## Ca2AgAu3Sn4 in P-4m2
r²SCAN results
resistivity–mean free path product along the worst axis: 18.1 ×10⁻¹⁶ Ω m²

## V$_4$AuAl$_3$ in #71
r²SCAN results
resistivity–mean free path product along the worst axis: 29.3 ×10⁻¹⁶ Ω m²

## VRu$_3$ in #194
r²SCAN results
resistivity–mean free path product along the worst axis: 8.71 ×10⁻¹⁶ Ω m²
spin polarization P of the electric current: 12 %

## Mg5Au4Bi in P4/mmm
r²SCAN results
resistivity–mean free path product along the worst axis: 13.2 ×10⁻¹⁶ Ω m²

## Ca$_3$Cr$_3$N$_5$ in #2
r²SCAN results
resistivity–mean free path product along the worst axis: 219 ×10⁻¹⁶ Ω m²

## Mg8Pd2Al in C2/m
r²SCAN results
resistivity–mean free path product along the worst axis: 17.3 ×10⁻¹⁶ Ω m²

## Ti$_8$WSb$_2$ in #71
r²SCAN results
resistivity–mean free path product along the worst axis: 67.7 ×10⁻¹⁶ Ω m²

## EuPaAs$_2$ in #166
r²SCAN+rVV10 results
resistivity–mean free path product along the worst axis: 63.8 ×10⁻¹⁶ Ω m²

## La$_2$Ni$_4$GaAl in #164
r²SCAN results
resistivity–mean free path product along the worst axis: 17.9 ×10⁻¹⁶ Ω m²

## VFeRh$_2$ in #123
r²SCAN results
resistivity–mean free path product along the worst axis: 9.86 ×10⁻¹⁶ Ω m²
spin polarization P of the electric current: -35 %

## Pd$_3$AgB in #38
r²SCAN results
resistivity–mean free path product along the worst axis: 13.2 ×10⁻¹⁶ Ω m²

## Sc$_4$SiAsSe$_2$ in #10
r²SCAN results
resistivity–mean free path product along the worst axis: 24.8 ×10⁻¹⁶ Ω m²

## Mg$_3$PdIn$_3$Ge$_2$ in #189
r²SCAN results
resistivity–mean free path product along the worst axis: 35.9 ×10⁻¹⁶ Ω m²

## Ag2Ni2O5 in Fmmm
r²SCAN+U results
resistivity–mean free path product along the worst axis: 123 ×10⁻¹⁶ Ω m²

## Ba$_2$Au$_2$In in #15
r²SCAN results
resistivity–mean free path product along the worst axis: 31.3 ×10⁻¹⁶ Ω m²

## NbNi$_2$Ir in #63
r²SCAN results
resistivity–mean free path product along the worst axis: 42.9 ×10⁻¹⁶ Ω m²